Computed values

## reconstructed bare monoclinic HfO₂(001) with O then replaced by 2 F at 8.5 per nm², recoil ejection of HfF5 from the surface, HfF₅ (bridging ligands included) given a 9.425 eV kick normal to and out of the surface, 1 Hf-O, 1 Hf-F and 5 F-Hf bonds to the surface, Hf lying 1.57 Å below the top atom, 1.06 nm² lateral cell, 0 K, one MD run, desorbing fragment = kicked atoms with retained ligands, minus any that broke loose
r2SCAN molecular dynamics results
remark: may be off, as the trajectory didn't conserve energy well
F_restore on the departing fragment, t = 328.64 fs: 0.10 eV/Å
F_restore on the departing fragment, t = 367.64 fs: 0.05 eV/Å

## H-terminated Si(100)-(2×1) (initially one H per dimer atom) with 1.7 H atoms per nm² replaced by I, recoil ejection of SiI from the surface, kick along the outward normal to the group SiI as a whole, which has 3 Si-Si bonds to the surface and whose Si lies 2.28 Å below the highest atom, 1.18 nm² cell at 0 K, one trajectory after a recoil of 31.24 eV, the departing fragment being the kicked atoms with any ligands that hung on them, less any that have broken away
r2SCAN molecular dynamics results
F_restore on the departing fragment, t = 62.64 fs: 1.61 eV/Å
F_restore on the departing fragment, t = 72.18 fs: 1.40 eV/Å

## reconstructed OH-terminated amorphous SiO₂ after addition of HCl at 4.1 per nm², recoil ejection of SiCl2 from the surface, simulated at 0 K in a 1.45 nm² cell, one trajectory: SiCl₂ (2 Si-O bonds to the surface, Si 2.29 Å below the highest atom) kicked as a whole along the outward normal with 24.4 eV, the departing fragment being the kicked atoms plus any ligands held on them, less any that have broken away
r2SCAN molecular dynamics results
remark: a learned potential made the glass
F_restore on the departing fragment, t = 7.84 fs: 7.64 eV/Å
F_restore on the departing fragment, t = 15.82 fs: 8.73 eV/Å
F_restore on the departing fragment, t = 25.54 fs: 8.39 eV/Å
F_restore on the departing fragment, t = 35.95 fs: 4.04 eV/Å
F_restore on the departing fragment, t = 47.95 fs: 4.33 eV/Å
F_restore on the departing fragment, t = 61.45 fs: 4.97 eV/Å